| compound | space group | case | functional | remark | result |
|---|---|---|---|---|---|
| Mg4Ir2GeSi | P-6m2 | Al substituting for Ge, 1 in 4 | LDA+SOC | - | density of states within about 0.4 eV of the Fermi level 0.320 states/eV per atom |
| La2Pt4GeSi3 | P-4m2 | - | r2SCAN | - | density of states within about 0.4 eV of the Fermi level 0.474 states/eV per atom |
| Zr4Ru intermetallic | R-3m, no. 166 | - | r2SCAN | - | volume 20.6 Å³/atom |
| Ta6Nb5 intermetallic | C2/m, no. 12 | - | SevenNet-0 (machine-learned potential) | - | volume 18.3 Å³/atom |
| Y3RhIn2Al3 | P-62m | (10-10) surface, 12.3 Å film | optB88-vdW | doubtful: it includes the strain energy of another functional's geometry | surface energy 1.25 J/m2 |
| Ru2AuAl3 intermetallic | - | (110)-oriented film, roughly 11 angstroms thick, using the ordered phase's crystallographic axes | PBEsol | - | work function 4.83 eV |
| Ba3Mg2As4 | C2/m | (010) surface, 9.1 Å film | r2SCAN | - | electron affinity 2.64 eV |
| Y2FeC2 (yttrium iron carbide) | C2/m, no. 12 | - | MACE-MPA-0 (machine-learned potential) | - | shear modulus (Hill average) 52.36 GPa; Young's modulus (Hill average) 135.2 GPa; Poisson's ratio (Hill average) 0.291; longitudinal speed of sound in a polycrystal 5.693 km/s; transverse speed of sound in a polycrystal 3.090 km/s; elastic Debye temperature 410.7 K |
| CoAsO4 | Pnc2, no. 30 | neutral Co antisite on the As site (Co_As), supercell size: 48 atoms | GAM | - | theoretical gap between filled and empty levels 0.085 eV |
| Sc2O2ClBr | Pmm2, no. 25 | nanosheet, N = 3 layers | HSE06+D3 | - | theoretical band gap 4.70 eV |
| Y2ScAu intermetallic | Imm2, no. 44 | (010) face, 10.2 Å slab | r2SCAN | - | work function 3.33 eV |
| Sc3Ir2Sn intermetallic | P4/mmm, no. 123 | - | HSE06 | - | density of states within about 0.2 eV of the Fermi level 0.251 states/eV per atom |
| Mg2BN2Br | C2/c | (010) surface, 9.9 Å film | HSE12s | - | theoretical smallest direct gap 3.516 eV |
| MgAg5Bi2Se8 (magnesium silver bismuth selenide) | P1, no. 1 | closely spaced impurity pair | PBEsol | - | density of states within about 0.4 eV of the Fermi level 0.513 states/eV per atom |
| CaCuAs (calcium copper arsenide) | I41md, no. 109 | - | HSE06 | - | density of states within about 0.4 eV of the Fermi level 0.130 states/eV per atom |
| AgInSTe | Cc | (010) surface, 8.6 Å film | HSE06 | - | mean distance to the nearest neighbour 2.530 Å; distance between the film's outermost nuclei 7.255 Å; shortest distance between two atoms 2.357 Å |
| Ti5WZn2 intermetallic | I4/mmm, no. 139 | - | PET-MAD-S 1.6 (machine-learned potential) | - | volume 15.9 Å³/atom |
| SnPt2S2Se4 | Cm, no. 8 | neutral Sn antisite on the Pt site (Sn_Pt) (next to 6 Se), pure-element reservoirs, 36-atom supercell | r2SCAN+D3(BJ) | - | defect formation energy 0.02 eV |
| ScTi3Fe8 intermetallic | R3m, no. 160 | - | PBEsol | doubtful | density of states within about 0.4 eV of the Fermi level 1.057 states/eV per atom; spin polarisation near the Fermi level -10.19 %; largest spin moment on one atom 1.670 μB |
| InAlSe2 (indium aluminum selenide) | C2/c, no. 15 | - | r2SCAN | - | hole mass (harmonic mean over directions) 0.478 m_e |
| Cs2AgVS4 (cesium silver vanadium sulfide) | Fddd, no. 70 | (010) face, 17.4 Å slab | LDA | - | electron affinity 3.77 eV |
| Hf9Ta2NbO3 (hafnium tantalum niobium oxide) | P-3m1, no. 164 | - | OFR2 | doubtful: it includes the strain energy of another functional's geometry | energy of mixing from Hf3NbO and Hf3TaO in the Pm-3m structure -0.177 meV/atom |
| FrAt | Pm-3m | - | TASK | - | hole mass (harmonic mean over directions) 1.131 m_e |
| La2Pd6Al | P-3m1 | (10-10) surface, 5.0 Å film | HSE06 | - | theoretical band gap 0.00 eV |